{"formula": "2H-barium nickelate", "sg": "P6_3/mmc, #194", "case": "+3% biaxial strain in the (0001) plane", "xc": "PBEsol", "lowest zone-center optical phonon frequency (negative if imaginary) [1/cm]": -35.32}
{"formula": "Be1 Te3 Zn2", "sg": "P3m1, #156", "case": "at 0.5 GPa", "xc": "PET-MAD-S 1.6+D3(BJ) (machine-learned potential)", "lowest zone-center optical phonon frequency (negative if imaginary) [1/cm]": 43.52}
{"formula": "2H-silver aluminum oxide", "case": "-1% biaxial strain in the (0001) plane", "xc": "PBEsol", "lowest zone-center optical phonon frequency (negative if imaginary) [1/cm]": 49.58, "isotropic average of the lattice thermal conductivity tensor at 300 K [W/m-K]": 49.12, "lattice thermal conductivity perpendicular to the c axis at 300 K [W/m-K]": 54.39, "lattice thermal conductivity in the c direction at 300 K [W/m-K]": 38.56, "orientation-averaged phonon thermal conductivity at 300 K for isotopically pure material [W/m-K]": 49.75}
{"formula": "As3 Au2 Ba3 Pt1", "sg": "R32, #155", "xc": "r²SCAN", "lowest zone-center optical phonon frequency (negative if imaginary) [1/cm]": 61.22}
{"formula": "HfTiSi", "sg": "P-62m", "xc": "PBEsol", "lowest zone-center optical phonon frequency (negative if imaginary) [1/cm]": 119.8, "phonon-limited basal-plane resistivity at 300 K [μΩ cm]": 57.47, "phonon contribution to the c-axis resistivity at 300 K [μΩ cm]": 12.81, "dimensionless electron–phonon coupling λel-ph": 0.171, "electron MFP at 300 K [nm]": 8.869}
{"formula": "Al1 Cu2 Pt2", "sg": "I4/mmm, #139", "case": "on the lattice of Co2Cu2Al", "xc": "EAM (force field)", "lowest zone-center optical phonon frequency (negative if imaginary) [1/cm]": 84.83}
{"formula": "Cl2 S1 Sr2", "sg": "R-3m, #166", "xc": "PET-OMat-S+D3(BJ) (machine-learned potential)", "lowest zone-center optical phonon frequency (negative if imaginary) [1/cm]": 70.53, "isotropic average of the lattice thermal conductivity tensor at 300 K [W/m-K]": 2.884, "lattice thermal conductivity perpendicular to the c axis at 300 K [W/m-K]": 3.799, "lattice thermal conductivity in the c direction at 300 K [W/m-K]": 1.054, "orientation-averaged phonon thermal conductivity at 300 K for isotopically pure material [W/m-K]": 2.903}
{"formula": "C3Si7", "sg": "R3m", "xc": "MACE-MPA-0 (machine-learned potential)", "lowest zone-center optical phonon frequency (negative if imaginary) [1/cm]": 42.81}
{"formula": "Ag1 Rb1 S2 Zn1", "sg": "C2/c, #15", "case": "on the lattice of RbNaZnS2", "xc": "PBEsol", "lowest zone-center optical phonon frequency (negative if imaginary) [1/cm]": 24.39}
{"formula": "Ba1 In2 Sb1", "sg": "P4mm, #99", "xc": "PBEsol", "lowest zone-center optical phonon frequency (negative if imaginary) [1/cm]": 59.24, "phonon-limited basal-plane resistivity at 300 K [μΩ cm]": 35.59, "phonon contribution to the c-axis resistivity at 300 K [μΩ cm]": 283.0, "dimensionless electron–phonon coupling λel-ph": 0.345, "electron MFP at 300 K [nm]": 7.256}
{"formula": "Hf3 Sn1", "sg": "P6_3/mmc, #194", "xc": "HSE06", "lowest zone-center optical phonon frequency (negative if imaginary) [1/cm]": 44.28}
{"formula": "Pb2InO3F", "sg": "P4/nmm", "xc": "HSE06", "lowest zone-center optical phonon frequency (negative if imaginary) [1/cm]": -133.3}
{"formula": "Mo1 N4 Nb1 Zr2", "sg": "Pmm2, #25", "xc": "PET-OMat-S (machine-learned potential)", "lowest zone-center optical phonon frequency (negative if imaginary) [1/cm]": 126.6}
{"formula": "ordered ZrS0.5Se1.25Te0.25", "sg": "P3m1, #156", "xc": "r2SCAN+rVV10", "lowest zone-center optical phonon frequency (negative if imaginary) [1/cm]": 17.13}
{"formula": "Al7 As2 Sb5", "sg": "R3m, #160", "case": "+2% uniaxial strain along [11-20]", "xc": "PBEsol", "lowest zone-center optical phonon frequency (negative if imaginary) [1/cm]": 30.46}
{"formula": "Sc2SbAsO6", "sg": "R3m", "xc": "HSE06", "lowest zone-center optical phonon frequency (negative if imaginary) [1/cm]": 75.19}
{"formula": "ordered In0.5Ga0.25Al0.25P0.75Sb0.25", "sg": "Cm, #8", "xc": "MACE-MPA-0 (machine-learned potential)", "lowest zone-center optical phonon frequency (negative if imaginary) [1/cm]": 57.60}
{"formula": "C49 zirconium disilicide", "case": "-3% biaxial strain in the (001) plane", "xc": "PET-OMat-S (machine-learned potential)", "lowest zone-center optical phonon frequency (negative if imaginary) [1/cm]": 150.5}
{"formula": "Au2 Ca1 Pt1", "sg": "P4/mmm, #123", "xc": "MACE-MPA-0 (machine-learned potential)", "lowest zone-center optical phonon frequency (negative if imaginary) [1/cm]": 77.13}
{"formula": "Co1 Mn1", "sg": "Pmma, #51", "case": "at 8 GPa", "xc": "r²SCAN", "lowest zone-center optical phonon frequency (negative if imaginary) [1/cm]": 163.4}
{"formula": "Sc3RhZn2", "sg": "P4/mmm", "case": "on the lattice of Y3RhZn2", "xc": "PET-OMat-S (machine-learned potential)", "lowest zone-center optical phonon frequency (negative if imaginary) [1/cm]": 59.57}
{"formula": "S4 Se2 Zr3", "sg": "C2/m, #12", "case": "on the lattice of Sn3S4Se2", "xc": "r2SCAN+D3(BJ)", "lowest zone-center optical phonon frequency (negative if imaginary) [1/cm]": 58.38}
{"formula": "ordered In0.6Al0.4P0.8Sb0.2", "sg": "R3m, #160", "case": "+4.5% biaxial strain in the (0001) plane, other dimensions held", "xc": "r²SCAN", "lowest zone-center optical phonon frequency (negative if imaginary) [1/cm]": 35.39}
{"formula": "ordered Si0.5Sn0.5", "sg": "P6_3mc, #186", "case": "+1% biaxial strain in the (0001) plane", "xc": "HSE06", "lowest zone-center optical phonon frequency (negative if imaginary) [1/cm]": 30.99}